formula; symmetry; theory; result
K₂SrCdP₂; Pmc2₁; r2SCAN+rVV10; volume 26.5 Å³ per atom
SrSc₂Mg₉; R3̄m; r2SCAN; energy of formation -0.01 eV per atom